Simulation summary

SevenNet-l3i5+D3(BJ) (machine-learned potential) run on ordered Hf0.8Zr0.2S1.8Se0.2 (space group P3m1), neutral S antisite on the Hf site (site 2 of 4), 45-atom host supercell, chemical potentials taken from the elemental phases finished: defect formation enthalpy ΔHf = 5.66 eV
DFT (r2SCAN) run on hexagonal LaBr3, neutral vacancy on the La sublattice, in the bromine-rich limit, using a cell of 24 atoms finished: defect formation enthalpy ΔHf = 2.01 eV
hybrid DFT (HSE06) run on CuNi4Y2P3 (space group P-4m2), neutral Cu antisite on the Ni site (site 3 of 3), 40-atom host supercell, chemical potentials taken from the elemental phases (remark: doubtful: it includes the strain energy of another functional's geometry) finished: defect formation enthalpy ΔHf = 0.79 eV
hybrid DFT (HSE06) run on SnCu5As (space group P4/mmm), neutral vacancy on the As sublattice, 28-atom host supercell, chemical potentials taken from the elemental phases (remark: doubtful: it includes the strain energy of another functional's geometry) finished: defect formation enthalpy ΔHf = 1.42 eV
DFT-PBEsol run on Sc4AsTe4 (space group C2/m), neutral vacancy on the Te sublattice (4-fold site), 27-atom host supercell, chemical potentials taken from the elemental phases finished: defect formation enthalpy ΔHf = 3.10 eV
TM run on Rh2SrB2N (space group I4/mmm), neutral vacancy on the B sublattice, 30-atom host supercell, chemical potentials taken from the elemental phases (remark: doubtful: it includes the strain energy of another functional's geometry) finished: defect formation enthalpy ΔHf = 4.13 eV
DFT (LDA) run on La5PSe4 (space group I4/mmm), neutral vacancy on the Se sublattice (site 1 of 2), 30-atom host supercell, chemical potentials taken from the elemental phases (remark: doubtful: it includes the strain energy of another functional's geometry) finished: defect formation enthalpy ΔHf = 4.85 eV
DFT-PBEsol run on Ni4PdLa2Sb3 (space group P-4m2), neutral Ni antisite on the Sb site (4-fold site), 30-atom host supercell, chemical potentials taken from the elemental phases finished: defect formation enthalpy ΔHf = 2.62 eV
PET-MAD-S 1.6 (machine-learned potential) run on Cu7P (space group Fm-3m), neutral vacancy on the P sublattice, in the copper-rich limit, using a cell of 32 atoms finished: defect formation enthalpy ΔHf = 1.15 eV
DFT-PBEsol run on ordered CsSrP0.5As0.5 (space group P4mm), neutral vacancy on the Sr sublattice, 24-atom host supercell, chemical potentials taken from the elemental phases finished: defect formation enthalpy ΔHf = 3.95 eV
r²SCAN+SOC run on YLa2MgO (space group P4/mmm), neutral Y antisite on the La site, 30-atom host supercell, chemical potentials taken from the elemental phases finished: defect formation enthalpy ΔHf = 0.03 eV
DFT (r2SCAN) run on CsTe2O6 (space group Fd-3m), neutral vacancy on the O sublattice, 36-atom host supercell, chemical potentials taken from the elemental phases (remark: doubtful) finished: defect formation enthalpy ΔHf = 1.10 eV